Computed values

According to r2SCAN meta-GGA, Na on Al's site in wurtzite AlN [P63mc] (net spin 3 μB at charge +1 and 2 μB at charge 0) (remark: the spin is unsure) has a configuration coordinate displacement ΔQ for the +1/0 transition of 0.87 amu^½ Å and a largest shift in atomic position between the relaxed +1 and 0 charge states of 0.07 Å.
According to HSE06 hybrid DFT, a $\mathrm{Zn_{Ga}}$-$\mathrm{Li_{Ga}}$ pair in wurtzite gallium(III) nitride (net spin 1 μB at charge -2 and 0 μB at charge -3) (remark: the pair isn't bound at some charges) has a configuration coordinate displacement ΔQ for the -2/-3 transition of 1.76 amu^½ Å and a largest shift in atomic position between the relaxed -2 and -3 charge states of 0.16 Å.
At the r2SCAN meta-GGA level, the point defect $\mathrm{Ge_{Ti}}$ in anatase titania [I4$_1$/amd, #141] (net spin 1 μB at charge +1 and 0 μB at charge 0) (remark: one charge would lose its carrier to a band) shows a configuration coordinate displacement ΔQ for the +1/0 transition of 1.83 amu^½ Å and a largest shift in atomic position between the relaxed +1 and 0 charge states of 0.15 Å.
At the r2SCAN meta-GGA level, the point defect $\mathrm{Hf_{Y}}$ in bixbyite yttria (on the Y site with 6 O neighbours at a mean 2.28 Å, net spin 1 μB at charge 0 and 0 μB at charge -1, in a metastable form at charge 0) shows a configuration coordinate displacement ΔQ for the 0/-1 transition of 4.14 amu^½ Å and a largest shift in atomic position between the relaxed 0 and -1 charge states of 0.28 Å.